{"compound": "In2Al2SbPAs2", "space_group": "Pm", "method": "DFT (r2SCAN)", "cell length a [Å]": 5.926, "b lattice parameter [Å]": 4.198, "lattice parameter c [Å]": 8.444, "conventional unit cell angle β [degrees]": 90.30}
{"compound": "ZnO (zinc(II) oxide)", "method": "PBEsol+D3(BJ)", "enthalpy of formation [eV atom⁻¹]": -1.55, "measured": "formation enthalpy -83.7 kcal/mol (zincite, 298 K)"}
{"compound": "InGa2Al3N6", "space_group": "P3m1", "system": "Si-on-N substitution (site 6 of 6), sublattice concentration 1/18", "method": "DFT-PBEsol", "cell length a [Å]": 3.239, "lattice parameter c [Å]": 15.92, "average of the 3 shortest interatomic distances from the doping site [Å]": 2.355, "ΔV_atom/V_atom [%]": 4.366}
{"compound": "SnGePAs", "space_group": "Cm", "system": "neutral native Ge interstitial, pure-element reservoirs, 36-atom supercell", "method": "MACE-MPA-0 (machine-learned potential)", "formation enthalpy [eV]": 1.38}
{"compound": "CoNiSi4", "space_group": "R-3m", "system": "neutral Ni-on-Si antisite (4-fold site), pure-element reservoirs, 24-atom supercell", "method": "DFT-PBEsol", "formation enthalpy [eV]": 1.03}
{"compound": "Zn2C", "space_group": "P42/mnm", "system": "(001) face, film thickness 6.6 Å", "method": "optB86b-vdW", "remark": "doubtful: it includes the strain energy of another functional's geometry", "surface formation energy [J m⁻²]": 1.41}
{"compound": "Ca4CTeI2", "space_group": "C2/m", "method": "DFT-PBE", "remark": "without LO-TO splitting", "top zone-centre optical mode [cm-1]": 425}
{"compound": "IrNi2Cu", "space_group": "Pmmm", "method": "MACE-MPA-0 (machine-learned potential)", "volume [Å^3/atom]": 12.2}
{"compound": "Hf2ZrTi5N4", "space_group": "Amm2", "method": "PET-OMat-S (machine-learned potential)", "compression modulus [GPa]": 189}
{"compound": "NbMnB2", "space_group": "Amm2", "system": "(010) face, film thickness 9.6 Å", "method": "DFT-PBE", "DOS within ~0.2 eV of E_F [states/eV per atom]": 0.697, "electron spin polarization in an energy window around E_F [%]": 10.02, "largest single-site spin moment (m_max) [μB]": 2.957}
{"compound": "WMoSe2Te2", "space_group": "P3m1", "system": "neutral W-on-Te antisite (next to 3 Mo), pure-element reservoirs, 24-atom supercell", "method": "DFT (r2SCAN)", "remark": "doubtful: it includes the strain energy of another functional's geometry", "formation enthalpy [eV]": 5.02}
{"compound": "NbMoS2Se2", "space_group": "P-6m2", "system": "neutral Nb-on-Mo antisite, pure-element reservoirs, 24-atom supercell", "method": "MACE-MPA-0 (machine-learned potential)", "remark": "doubtful: it includes the strain energy of another functional's geometry", "formation enthalpy [eV]": -0.37}